Calculated properties

Within DFT (r2SCAN), a pair made of a substitutional tellurium atom and a substitutional boron atom in diamond cubic elemental silicon is found to have an E(1+/0) - E_VBM of 0.70 eV.